DFT results

Crystal; System; Method; Remark; Result
scission of a ring bond in cyclo[CCCHCCH(O)CH]*, yielding CHCCCHCCHO*, on Ir(100); -; rev-vdW-DF2; this method missed its lab check; activation barrier from the adsorbed reactant 0.67 eV
cleavage of Al(CH3)2Cl* into Al(CH3)2* + Cl* on a RuAl(100) slab terminated by Al and pre-covered by 2.5 acac per nm²; 1.61 nm² cell, acac: acetylacetonate; r²SCAN+rVV10//rev-vdW-DF2; "the same calculation in rev-vdW-DF2 missed its lab check on clean surfaces' barriers; the saddle has no imaginary mode on a rigid slab"; activation barrier from the adsorbed reactant 0.94 eV
reaction Ru(tmm)(CO)3* → Ru(tmm)(CO)2* + CO* on Ru(10-15) precovered with 8.9 CO per nm²; 1.69 nm² cell, tmm: trimethylenemethane; RPBE//rev-vdW-DF2; "an adsorbed state may be short-lived; the reactant is unbound in this method, so this means little"; activation barrier from the adsorbed reactant 0.36 eV
on-surface decomposition of Mo(N(CH3)2)4* to Mo(N(CH3)2)3* and N(CH3)2* on Mo(321) with an H coverage of 10.8 per nm²; slab area 1.67 × 10⁻¹⁴ cm² per cell; RPBE//rev-vdW-DF2; the reactant is unbound in this method, so this means little; activation barrier from the adsorbed reactant 0.35 eV
the reaction CH3CH(CH3)OH* → CH3CH(CH2)OH* + H* on Rh(111) precovered with 1.9 (Cp) per nm²; 1.57 nm² cell; rev-vdW-DF2; this method missed its lab check on clean surfaces' barriers; activation barrier from the adsorbed reactant 0.71 eV
the reaction CH3CH(CH3)NH* → CH3CH(CH3)N* + H* on Al-terminated Ni2Al3(10-11); -; r²SCAN+rVV10//rev-vdW-DF2; the same calculation in rev-vdW-DF2 missed its lab check; activation barrier from the adsorbed reactant 1.61 eV
CH3CH2CH2(ads) → CH3CHCH2(ads) + H(ads) on the Pt(111) surface; -; RPBE//rev-vdW-DF2; -; activation barrier from the adsorbed reactant 0.78 eV
decomposition of SiH2Cl2* to SiHCl2* + H* over silicon-terminated CoSi2(111) with preadsorbed chlorine (9.0 atoms/nm²); slab area 1.12 × 10⁻¹⁴ cm² per cell; RPBE//rev-vdW-DF2; "the surface itself rearranges; the layer rearranges into a higher form than its reference, and a lower one may exist; may include a further rebuilding of the surface; a lower path may have been missed; the reactant is unbound in this method, so this means little"; activation barrier from the adsorbed reactant 3.36 eV
the reaction CH2C(O)CHCCH* → CH2C(O)CHCC* + H* on Al-terminated NiAl(100); -; optB88-vdW//rev-vdW-DF2; the same calculation in rev-vdW-DF2 missed its lab check; activation barrier from the adsorbed reactant 1.29 eV
decomposition of MoOBr2* to MoOBr* + Br* over silicon-terminated Mo3Si(110) with preadsorbed oxygen (11.8 atoms/nm²); slab area 1.35 × 10⁻¹⁴ cm² per cell; optB88-vdW//rev-vdW-DF2; "the same calculation in rev-vdW-DF2 missed its lab check on clean surfaces' barriers; the surface itself rearranges; the layer rearranges into a higher form than its reference, and a lower one may exist; the layer has a lower arrangement that the search missed; the saddle has no imaginary mode on a rigid slab"; activation barrier from the adsorbed reactant 0.10 eV
SiH3N(C(CH3)(NCH(CH3)2))(CH(CH3)2)* → iPr-amd* + SiH3* on Co(0001); iPr-amd: N,N'-diisopropylacetamidinate; r²SCAN+rVV10//rev-vdW-DF2; "the same calculation in rev-vdW-DF2 missed its lab check; a lower, chelated state may have been missed; the path may rise further; it probably has a faster way to split; only an estimate, as no saddle converged; further bonds break past the saddle"; activation barrier from the adsorbed reactant 0.24 eV
elementary step Si2Cl6* → SiCl2SiCl3* + Cl* on NbSi2(10-12) (Si termination) with N(CH3)2 pre-adsorbed at 3.3 per nm²; slab area 1.53 × 10⁻¹⁴ cm² per cell; r²SCAN+rVV10//rev-vdW-DF2; "the same calculation in rev-vdW-DF2 missed its lab check on clean surfaces' barriers; an adsorbed state may be short-lived; the layer rearranges into a higher form than its reference, and a lower one may exist; the search may have missed a lower arrangement of the layer; getting through the layer probably has a higher barrier"; activation barrier from the adsorbed reactant 0.03 eV
the reaction Al(CH3CH(CH2)CH3)Cl* → Al(CH3CH(CH2)CH3)* + Cl* on Al-terminated D023-ZrAl3(110); -; RPBE//rev-vdW-DF2; -; activation barrier from the adsorbed reactant 0.12 eV
the reaction Ti(N(CH3)2)Cl2* → Ti(N(CH3)2)Cl* + Cl* on Si-terminated C49-TiSi2(021) (axes a < c < b); -; optB88-vdW//rev-vdW-DF2; the same calculation in rev-vdW-DF2 missed its lab check; activation barrier from the adsorbed reactant 0.22 eV
reaction Cu(P(CH3)3)(acac)* → Cu(acac)* + P(CH3)3* on Al-terminated θ-CuAl2(001) precovered with 2.7 CH3CH(CH2)CH3 per nm²; 1.83 nm² cell, acac: acetylacetonate; rev-vdW-DF2; "this method missed its lab check on clean surfaces' barriers; the surface itself rearranges; a bond is so stretched that an adsorbate may be little more than its pieces; the layer rearranges into a higher form than its reference, and a lower one may exist; an adsorbed state may be short-lived; it may split as it lands; the saddle has no imaginary mode on a rigid slab; the search may have missed a lower arrangement of the layer; further bonds break past the saddle"; activation barrier from the adsorbed reactant 0.92 eV
SiCl2CH3* dissociation into CH3* and SiCl2* on the Si/Ti-terminated Ti5Si3(0001) surface; -; r²SCAN+rVV10//rev-vdW-DF2; "the same calculation in rev-vdW-DF2 missed its lab check; run without spin, with rev-vdW-DF2's change with spin added; the program warned about an electronic state"; activation barrier from the adsorbed reactant 1.92 eV
CHCHN* → HCN* + CH* on the Ni/Si-terminated NiSi(010) surface (b < a < c); -; rev-vdW-DF2; "this method missed its lab check; the barrier may be too low, as DFT didn't follow the whole path"; activation barrier from the adsorbed reactant 1.29 eV
reaction SiHCl3* → SiCl3* + H* on Si-terminated PtSi(011) (axes b < a < c) precovered with 3.8 PF3 per nm²; slab area 1.58 × 10⁻¹⁴ cm² per cell; RPBE//rev-vdW-DF2; "the layer has a lower arrangement that the search missed; the reactant is unbound in this method, so this means little"; activation barrier from the adsorbed reactant 0.62 eV
reaction Hf(NH3)CpCl* → Hf(NH2)CpCl* + H* on Hf/N-terminated HfN(100); -; RPBE//rev-vdW-DF2; the barrier may be too low, as DFT didn't follow the whole path; activation barrier from the adsorbed reactant 0.74 eV
reaction Ni(Cp)* → Ni(cyclo[CCHCHCHCH])* + H* on Si-terminated NiSi2(111) precovered with 15.6 Ni per nm²; slab area 1.15 × 10⁻¹⁴ cm² per cell; RPBE//rev-vdW-DF2; -; "activation barrier from the adsorbed reactant 1.33 eV; reverse activation barrier from the separately adsorbed products 0.21 eV"
the reaction SiH2Cl2* → SiH2Cl* + Cl* on Si-terminated tetragonal WSi2(112) precovered with 4.0 N(CH3)2 per nm²; 1.24 nm² cell; optB88-vdW//rev-vdW-DF2; "the same calculation in rev-vdW-DF2 missed its lab check on clean surfaces' barriers; the barrier may be too high, as the path starts above the reactants' lowest state"; "activation barrier from the adsorbed reactant 1.11 eV; reverse activation barrier from the separately adsorbed products 1.88 eV; energy of the transition state relative to the gas-phase reactant 0.65 eV; energy of the transition state less that on the clean surface, both relative to the gas 0.63 eV"
SiHI2(ads) → SiHI(ads) + I(ads) over Si-precovered (14.4 per nm²) Ru/Si-terminated RuSi(110) of the CsCl type; slab area 0.97 × 10⁻¹⁴ cm² per cell; rev-vdW-DF2; this method missed its lab check on clean surfaces' barriers; "activation barrier from the adsorbed reactant 0.29 eV; energy of the transition state less that on the clean surface, both relative to the gas 1.20 eV"